Crystal	System	Functional	Remark	Lower limit of log10 of the uptake rate on TiN(100) over that on SiO2 (150 °C)	Lower limit of log10 of the uptake rate on TiN(100) over that on SiO2 (250 °C)	Lower limit of log10 of the uptake rate on TiN(100) over that on SiO2 (350 °C)	Upper limit of log10 of the uptake rate on TiN(100) over that on SiO2 (150 °C)	Upper limit of log10 of the uptake rate on TiN(100) over that on SiO2 (250 °C)	Upper limit of log10 of the uptake rate on TiN(100) over that on SiO2 (350 °C)
bare TiN(100) versus amorphous SiO2 with 4.1 OH per nm²	initial uptake of ZrCl4 after the inhibitor butanethiol (100 Pa; a full layer wherever it stays), precursor at 10 Pa	transition-state theory on optB88-vdW//r²SCAN+rVV10 (no better than guessing on published processes)	r2SCAN+rVV10 missed its lab check on sticking probabilities; first steps on ideal surfaces, not a film's selectivity; one patch of a glass that a learned potential made; the limits are for a further step that takes 1 s or no time; the slab has a lower form; this approach missed its lab check on selectivity; uptake on TiN(100) is rough	-36.5	-30.3	-25.9	-34.3	-28.5	-24.5